DFT results

Task: estimate the HSE06 on r2SCAN geometries result for Ga-site Cr at an a+c mixed threading dislocation (TMD) in GaN (space group P6_3mc) (b = 1/3⟨11-23⟩, line direction [0001], slip plane (1-100), lowest-energy core found, one defect every 10.4 Å along the line) (remark: not checked against measurements).
Answer: ground-state charge of the core-segregated defect with E_F at the middle of the band gap 0.00 e, thermodynamically stable defect charge state in bulk, midgap Fermi level 1 e, core-site defect level (+3/+2) above bulk E_v 1.09 eV, core-site defect level (+2/0) above bulk E_v 1.53 eV, core-site defect level (0/-1) above bulk E_v 2.62 eV and ε(+1/0) − E_VBM in the bulk 2.01 eV

Task: estimate the LAK on r2SCAN geometries result for a Zn atom (bonded to 4 O; 3.72 Å from the defect) at an O vacancy (charge 0; the missing O was bonded to 3 In and 1 Zn; nearest metals Zn at 1.7 Å, In at 1.8 Å, In at 2.2 Å, In at 2.6 Å and Zn at 3.5 Å) in amorphous indium gallium zinc oxide with an atomic ratio of In:Ga:Zn = 2:1:1 (remark: such values missed their lab check; a learned potential made the glass).
Answer: zinc-67 quadrupolar coupling C_Q -6.5 MHz

Q: What does LC-ωPBE-D3(BJ)/SMD//B3LYP-D4 give for the aqueous cleavage of the Si-Si bond of SiH2(OH)-SiF3 (a cluster model of silicon) by HF2⁻ (3 further explicit waters, etchant at 1 mol/L, associative path) (remark: this method missed its lab check; the change with temperature is unreliable)?
A: The log10 of the reaction rate per bond in 1/s from the Eyring equation at 80 °C with 1 M etchant is 4.6.

Q: What does CCSD(T)//ωB97X-D3(BJ) give for the NH2⁻ + CoF fragmentation channel in DEA to gaseous CoF(NH2) (remark: not checked against measurements; a ground state's spin is unsure)?
A: The minimum energy thermochemically required for the reaction at 0 K is 2.98 eV.